Simulation summary

a-GaZnO (Ga:Zn = 1:5), Zn atom (bonded to 4 O; 2.88 Å from the defect) at interstitial H (charge -1; as a hydroxyl; nearest metals Zn at 2.5 Å, Zn at 2.5 Å, Zn at 2.6 Å, Zn at 2.6 Å and Zn at 2.9 Å) by DFT (r2SCAN) (remark: not checked against measurements; a learned potential made the glass; it may ionize in a larger cell; metals trap two of the electrons, and in HSE06 such forms are almost never as stable as charge +1; includes a lasting rearrangement of the glass; without the cell's charged background, about 0.2 eV higher per unit of positive charge; with the core hole its sign may differ) => initial-state chemical shift of the Zn 1s binding energy from its mean in the defect-free film -0.19 eV, initial-state contribution to the Zn 1s binding energy shift, referenced to the same atom with no defect present 0.15 eV
a-InZnO (In:Zn = 1:3), Zn atom (bonded to 5 O; 3.18 Å from the defect) at an O vacancy holding one H (charge -1; as H on metal; the missing O was bonded to 1 In and 3 Zn; nearest metals Zn at 1.9 Å, Zn at 2.0 Å, Zn at 2.1 Å, In at 2.2 Å and Zn at 3.1 Å) by DFT (r2SCAN) (remark: not checked against measurements; a learned potential made the glass; it may ionize in a larger cell; metals trap two of the electrons, and in HSE06 such forms are almost never as stable as charge +1; without the cell's charged background, about 0.2 eV higher per unit of positive charge; with the core hole its sign may differ) => initial-state chemical shift of the Zn 1s binding energy from its mean in the defect-free film -0.14 eV, initial-state contribution to the Zn 1s binding energy shift, referenced to the same atom with no defect present -0.01 eV